Simulation summary

Al atom adsorbed on the Rh(100) surface / rev-vdW-DF2 / net Bader charge on the adsorbate: 1.32 e / work function change on adsorption (one adsorbate per 1.16 nm²): -0.28 eV / highest harmonic wavenumber of the adsorbate: 276 cm-1